DFT results

With ωB97M-V//ωB97X-D3(BJ), we obtain for gaseous HfCl3(NH2) (name: amidotrichlorohafnium) (remark: not checked against measurements) an ionisation energy (vertical) of 10.46 eV, an IE_ad of 9.85 eV, an EA (vertical) of 0.05 eV, an adiabatic electron affinity (AEA) of 0.68 eV and a vertical detachment energy (VDE) of the anion of 2.15 eV.
With r²SCAN+rVV10, we obtain for HCl adsorbed on the clean NiSi(010) surface, indexed in the Pnma setting with b shortest (adsorbed without dissociation, 0.89/nm²) (remark: the thin slab distorts; the surface is metastable, as it has a lower form; at best metastable, as a reacted form is lower in r2SCAN+rVV10) a substrate deformation energy E_def,sub of 0.05 eV, an E_def(adsorbate) of 0.00 eV, an adsorbate-slab interaction energy, excluding deformation energies of -0.39 eV, a dispersion component of the adsorption energy from the nonlocal correlation functional of -0.15 eV, a change in zero-point vibrational energy on adsorption of 0.04 eV and a top harmonic vibrational wavenumber of the adsorbate of 2854 cm-1.
Calculations on interstitial O in non-crystalline In-Zn oxide of metal ratio In:Zn = 1:1 (at a site where it rests at charge 0 as a peroxide ion, with O bonded to In at 2.19 Å, In at 2.23 Å, In at 2.30 Å, and O bonded to Zn at 1.99 Å, In at 2.27 Å, Fermi level at the conduction band minimum, against ½O2) with HISS (remark: a learned potential made the glass; not checked against measurements, and a related check on crystals missed; one site in one model) yield an energy required to form the defect in charge state 0 of 0.86 eV.
With PBEsol (partly with r²SCAN force constants) + T-matrix and Boltzmann transport, we obtain for the point defect As_In in ZnInGaO4 (R3m, #160) (ordered approximant, net defect charge +2 e, 1×10²⁶ defects/m³, e-ph scattering omitted) (remark: the same calculation in r2SCAN missed its lab check on dopants that give free carriers; the defect's scattering is probably a little low; the real, disordered material conducts heat much less well) a mean inverse phonon lifetime at 0.5 THz from defect-induced force-constant changes alone of 0.019 ns⁻¹, a mean inverse phonon lifetime at 1 THz from defect-induced force-constant changes alone of 0.25 ns⁻¹, a mean inverse phonon lifetime at 1.5 THz from defect-induced force-constant changes alone of 1.2 ns⁻¹, a mean inverse phonon lifetime at 2 THz from defect-induced force-constant changes alone of 5.3 ns⁻¹, a mean inverse phonon lifetime at 3 THz from defect-induced force-constant changes alone of 45 ns⁻¹ and a mean inverse phonon lifetime at 4 THz from defect-induced force-constant changes alone of 77 ns⁻¹.
Calculations on zinc blende GaN with Sc on 20.8% of the cation sites (stress-free, one quasi-random Ga38Sc10N48 cell) with r2SCAN (remark: not checked against measurements) yield an E − Ewz of 43.2 meV per formula unit.
Calculations on the etch step (*O)2SiF2 + H2O(g) → (*O)SiF2(OH) + *OH (H2O breaking the Si-O back bond) on α-quartz SiO2(0001) with 9.7 F per nm² (1.44 nm² cell) with r²SCAN+rVV10 yield a newly formed Si–O bond distance in the product state of 1.62 Å and a newly formed O–H bond distance in the product state of 0.98 Å.
With RPBE on rescaled rev-vdW-DF2 geometries, we obtain for As in place of one Ru atom 3.0 Å below the Ru(10-10) surface (remark: the same calculation in rev-vdW-DF2 missed its lab check on pure metals) a substitutional impurity formation energy (μ_As set by gaseous AsH3 minus 3/2 H2, μ_Ru by bulk solid Ru) of 0.73 eV and a ΔE_seg (this site minus the equivalent site at 4.6 Å depth) of 0.21 eV.
With r²SCAN+rVV10 with HSE06 band edges, we obtain for the point defect Si_i in wurtzite CdS (remark: a lower state may be missing; the guest may have taken a host atom's site; an unsure finite-size correction) a zero-phonon line for hole capture in charge state +3 of 1.30 eV and a reorganisation energy λ for hole capture by a centre of charge +3 of 2.04 eV.
Calculations on the saddle point for the gas-phase InCl3 + SiH4 → In(SiH3)Cl2 + HCl silylation reaction (reaction path with spin multiplicity 1) with ωB97X-D3(BJ) yield an unsigned imaginary frequency νi of 1218 cm-1, an In–H bond length (additional bond between the reactants) of 2.01 Å, a Mayer bond order (MBO) of the additional In–H bond linking the reactants of 0.15 and a Hirshfeld fragment charge (first reactant) of -0.10 e.
Calculations on polar orthorhombic (Pca21) Hf0.5Zr0.5O2 with La on 6.25% of the cation sites and compensating vacancies on 1.56% of the O sites ((111) film at +1% biaxial strain, one quasi-random Hf15Zr15La2O63 cell, uniform polarization reversal with the polar and spacer layers swapping roles) with LDA (remark: not checked against measurements) yield a ferroelectric switching energy barrier of 37.5 meV per formula unit, an energy of the polarization-reversed state with respect to the starting state, for a fixed dopant arrangement of 23.6 meV per formula unit and a c-axis spontaneous polarization, half the polarization change on switching of 40.5 μC/cm².
Calculations on a C atom (in C2H6N; bonded to 3 H and N; one of 2 alike) of reacted Ta(NMe2)5 (split into C8H24N4Ta (on Rh) and C2H6N (on Rh)) on uncovered (111) face of rhodium (surface coverage 1.01 nm⁻²) with r²SCAN+rVV10 (remark: other products may be lower) yield a shortest C–H bond of 1.09 Å, a longest C–H bond length of 1.11 Å, a r(C-N) of 1.47 Å and a vertical position with respect to the top non-H surface atom prior to adsorption of 2.6 Å.
With LAK ΔSCF on r²SCAN geometries, we obtain for an In atom (neighbours O at 2.07, 2.14, 2.15, 2.29 and 2.38 Å; H at 1.89 Å; nearest metal Zn at 2.93 Å; 1.89 Å from the defect) at interstitial H (charge -1; as H on metal; nearest metals In at 1.9 Å, In at 2.0 Å, In at 2.7 Å, Zn at 2.9 Å and In at 3.2 Å) in amorphous In-Ga-Zn oxide (In:Ga:Zn = 3:1:1) (remark: not checked against measurements; a learned potential made the glass; usually not the lowest form at this charge; includes a lasting rearrangement of the glass; without the cell's charged background, about 0.2 eV higher per unit of positive charge) an In 3d core-level binding energy shift relative to the In average in the defect-free film of -0.16 eV.